DFT results

At the r2SCAN+U shifted to the HSE06 gap level, Ti5O9 (space group P1, No. 1) shows a refractive index at long wavelengths of 2.68, an electronic permittivity of 7.16, a refractive index at 589 nm of 2.26, a birefringence at long wavelengths of 0.336, a birefringence at 589 nm of 0.250 and an onset of direct absorption at 1 per μm of 1.22 eV.
According to r2SCAN shifted to the HSE06 gap, antiferroelectric lead magnesium tungstate has a refractive index at long wavelengths of 2.36, an electronic permittivity of 5.56, a refractive index at 589 nm of 2.45, a birefringence at long wavelengths of 0.038, a birefringence at 589 nm of 0.044 and a Abbe number of 19.
At the r2SCAN+rVV10 shifted to the HSE06 gap level, NaK2As (space group P63/mmc, No. 194) shows a refractive index at long wavelengths of 2.54, an electronic permittivity of 6.44, a refractive index at 589 nm of 3.09, a birefringence at long wavelengths of 0.042, a birefringence at 589 nm of 0.124 and an onset of direct absorption at 1 per μm of 1.00 eV.
According to r2SCAN shifted to the HSE06 gap, AuCuCs2F8 (space group Immm, No. 71) has a refractive index at long wavelengths of 1.63, an electronic permittivity of 2.65, a refractive index at 589 nm of 1.66, a birefringence at long wavelengths of 0.230, a birefringence at 589 nm of 0.261 and a Abbe number of 29.
At the r2SCAN+rVV10 shifted to the HSE06 gap level, AgLiI2 (space group P3m1, No. 156) shows a refractive index at long wavelengths of 1.97, an electronic permittivity of 3.88, a refractive index at 589 nm of 2.04, a birefringence at long wavelengths of 0.008, a birefringence at 589 nm of 0.005 and a Abbe number of 19.
At the r2SCAN+rVV10 shifted to the HSE06 gap level, KYGeS4 (space group P21) shows a refractive index at long wavelengths of 2.20, an electronic permittivity of 4.85, a refractive index at 589 nm of 2.29, a birefringence at long wavelengths of 0.104, a birefringence at 589 nm of 0.125 and a Abbe number of 18.
According to r2SCAN shifted to the HSE06 gap, RaSr2(PO4)2 (space group R-3m) has a refractive index at long wavelengths of 1.73, an electronic permittivity of 2.99, a refractive index at 589 nm of 1.74, a birefringence at long wavelengths of 0.003, a birefringence at 589 nm of 0.003 and a Abbe number of 72.
According to r2SCAN shifted to the HSE06 gap, wurtzite lithium bromide (space group P63mc, No. 186) has a refractive index at long wavelengths of 1.66, an electronic permittivity of 2.75, a refractive index at 589 nm of 1.68, a birefringence at long wavelengths of 0.005, a birefringence at 589 nm of 0.006 and a Abbe number of 40. Measurements on LiBr (Fm-3m) find an electronic permittivity of 3.16 (square of refractive index). Measurements on LiBr (cubic, Fm-3m) find a refractive index of 1.783 (single crystal, at 589 nm, 298 K).
According to r2SCAN shifted to the HSE06 gap, Rb2Rh2US6 (space group C2/m) has a refractive index at long wavelengths of 2.58, an electronic permittivity of 6.66, a refractive index at 589 nm of 2.92, a birefringence at long wavelengths of 0.430, a birefringence at 589 nm of 0.819 and an onset of direct absorption at 1 per μm of 1.94 eV.
At the r2SCAN shifted to the HSE06 gap level, Ca2ZnO3 (space group Cmc21) shows a refractive index at long wavelengths of 1.80, an electronic permittivity of 3.24, a refractive index at 589 nm of 1.83, a birefringence at long wavelengths of 0.027, a birefringence at 589 nm of 0.028 and a Abbe number of 34.
At the r2SCAN shifted to the HSE06 gap+SOC level, PbN2Cl2 (space group C2/m, No. 12) shows a refractive index at long wavelengths of 1.83, an electronic permittivity of 3.34, a refractive index at 589 nm of 1.89, a birefringence at long wavelengths of 0.119, a birefringence at 589 nm of 0.132 and a Abbe number of 19.
According to r2SCAN+U shifted to the HSE06 gap, Ac4NiGa3O12 (space group I4/mmm) has a refractive index at long wavelengths of 2.20, an electronic permittivity of 4.85, a refractive index at 589 nm of 2.50, a birefringence at long wavelengths of 0.134, a birefringence at 589 nm of 0.180 and an onset of direct absorption at 1 per μm of 2.07 eV.